Simulation summary

Crystal  Space group  Theory  Shortest distance from Zr to its first shell of neighbours [Å]  Longest distance from Zr to its first shell of neighbours [Å]
HfZrS₃  C2/m  DFT (r2SCAN)  2.555  2.620